When an isolated pair of neutral Si and Hf atoms (lowest electronic state found, relative to the separate atoms) is calculated with scalar-relativistic Hartree-Fock (remark: not checked against measurements; lacks spin-orbit coupling, which matters here), the interatomic potential energy U(r) at r = 1.5 Å is 15.11 eV, the interatomic potential energy U(r) at r = 1.6 Å is 9.824 eV, the interatomic potential energy U(r) at r = 1.8 Å is 3.778 eV, the interatomic potential energy U(r) at r = 2 Å is 1.010 eV and the interatomic potential energy U(r) at r = 2.2 Å is -0.544 eV.
We ran scalar-relativistic MP2 on the As + Tc system (two neutral atoms in free space) (lowest electronic state found, relative to the separate atoms) (remark: not checked against measurements) and found that its interatomic potential energy U(r) at r = 1.8 Å is 0.091 eV, its interatomic potential energy U(r) at r = 2 Å is -2.648 eV and its interatomic potential energy U(r) at r = 2.2 Å is -1.833 eV.
We ran scalar-relativistic LDA on an isolated pair of neutral Si and Y atoms (lowest electronic state found, relative to the separate atoms) (remark: not checked against measurements) and found that its interatomic potential energy U(r) at r = 1.1 Å is 72.23 eV, its interatomic potential energy U(r) at r = 1.2 Å is 46.81 eV, its interatomic potential energy U(r) at r = 1.3 Å is 29.74 eV, its interatomic potential energy U(r) at r = 1.4 Å is 18.64 eV, its interatomic potential energy U(r) at r = 1.5 Å is 11.39 eV and its interatomic potential energy U(r) at r = 1.6 Å is 6.599 eV.
When an isolated pair of neutral Ga and Ta atoms (lowest electronic state found, relative to the separate atoms) is calculated with scalar-relativistic MP2 (remark: not checked against measurements; lacks spin-orbit coupling, which matters here; less sure, as one determinant describes the pair poorly), the interatomic potential energy U(r) at r = 1.8 Å is 3.963 eV.